We ran r2SCAN on a SrIrZn₂(112̄0) slab (#166) (t_film = 6.4 Å) (remark: doubtful: the cell's symmetry or starting geometry may have kept it from a lower structure) and found that its electron work function is 3.58 eV.
We ran r2SCAN on a MgRuO₄(001) slab (#13) (t_film = 7.6 Å) (remark: doubtful) and found that its electron work function is 6.00 eV.
We ran r2SCAN on a SrRuZnP(101) slab (#129) (t_film = 11.1 Å) and found that its electron work function is 3.57 eV.
We ran PBEsol on the (100) surface of Ni3Cu2Al5 (Cmmm) (6.1 Å film) and found that its electron work function is 4.72 eV.
We ran HSE06 on a Pt₄In(100) slab (#87) (t_film = 9.4 Å) and found that its electron work function is 4.98 eV.
We ran SCAN+rVV10 on a ZrMoGe(100) slab (#62) (t_film = 14.0 Å) and found that its electron work function is 3.15 eV.
When a CaMg₄Au₂(001) slab (#136) (t_film = 8.9 Å) is calculated with r2SCAN, the electron work function is 3.56 eV.
When a Pt₄AuCu(110) slab (#123) (t_film = 7.8 Å) is calculated with PBEsol, the electron work function is 5.57 eV.
When the (010) surface of MgSn5Te6 (C2/m) (6.6 Å film) is calculated with HSE06, the electron work function is 4.45 eV.
We ran mBEEF on a PtSeTe(010) slab (#11) (t_film = 3.9 Å) and found that its electron work function is 4.50 eV.
When a Nb₆MoRu(100) slab (#139) (t_film = 6.8 Å) is calculated with HSE06, the electron work function is 4.56 eV.
We ran optPBE-vdW on a Pt₂NiCu₃(001) slab (#141) (t_film = 22.0 Å) and found that its electron work function is 5.45 eV.
We ran LDA on a slab cut parallel to the (100) plane of HfPt₂Cu (thickness ≈ 8 Å, indexed as {110} in the underlying tetragonal cell, Ag substituted for the outermost Cu) and found that its electron work function is 4.93 eV.
When an IrPtSn₄(101) slab (#123) (t_film = 3.7 Å) is calculated with SCAN+rVV10, the electron work function is 4.26 eV.
We ran HSE06 on the (101) surface of Rh2PdSi2 (P4/mbm) (10.3 Å film) and found that its electron work function is 4.74 eV.
When a Ta₅Ru(100) slab (#12) (t_film = 19.4 Å) is calculated with PBEsol, the electron work function is 4.11 eV.
We ran SCAN+rVV10 on a TaFe(110) slab (#221) (t_film = 10.7 Å) (remark: doubtful) and found that its electron work function is 4.58 eV.
When the (100) surface of CoZnSn (Ama2) (10.3 Å film) is calculated with PBEsol, the electron work function is 4.55 eV.
When a sheet of PtSe4 is calculated with PBEsol, the electron work function is 4.87 eV.
When an YScInN₃(100) slab (#129) (t_film = 5.0 Å) is calculated with PBEsol, the electron work function is 3.81 eV.
When a TiPdSi(001) slab (#62) (t_film = 11.0 Å) is calculated with HSE06, the electron work function is 4.01 eV.
When a Zr₄FeAg(101) slab (#124) (t_film = 8.4 Å) is calculated with PBEsol, the electron work function is 3.62 eV.
When a slab cut parallel to the (111) plane of AuGa₂ (thickness of about 10 Å, with substitution of the outermost Ga by Zn) is calculated with LDA, the electron work function is 4.45 eV.
We ran PBEsol on a neutral Se vacancy (site 6 of 6) in a sheet of Hf3ZrS2Se6 (36-atom cell) and found that its electron work function is 4.88 eV.
When a ScZrPSe(112̄0) slab (#160) (t_film = 9.2 Å) is calculated with PBEsol, the electron work function is 3.54 eV.
We ran HSE06 on a CoPdSi(100) slab (#129) (t_film = 3.5 Å) and found that its electron work function is 4.57 eV.
We ran HISS on an Y₄CoAg(100) slab (#15) (t_film = 4.1 Å) (remark: doubtful) and found that its electron work function is 2.82 eV.
When a slab cut parallel to the (100) plane of YIn₆ (thickness of about 10 Å, with substitution of the outermost In by Sn) is calculated with r2SCAN, the electron work function is 4.31 eV.
We ran HSE06+D3(BJ) on a nanosheet of Ta₂MoS₅Se (#8) (2 ML) (remark: doubtful) and found that its electron work function is 6.08 eV.
We ran r²SCAN+SOC on the (110) face of tantalum diarsenide (TaAs₂) (#139) (t_film = 9.6 Å) and found that its electron work function is 4.26 eV.
When a Nb₂CN(100) slab (#44) (t_film = 4.5 Å) is calculated with PBEsol, the electron work function is 4.01 eV.
We ran r2SCAN on a Mg₂Ga(101̄0) slab (#189) (t_film = 13.4 Å) and found that its electron work function is 3.91 eV.